formula & system & method & remark & widest angle at iron between Fe–C and Fe–Cl bonds [degrees] & chlorine–iron–chlorine angle [degrees] \\
\hline
gaseous FeCl2(CO)3⁺ & sextet, cation of: tricarbonyldichloroiron & ωB97X-D3(BJ) & a ground state's spin is unsure & 118 & 124 \\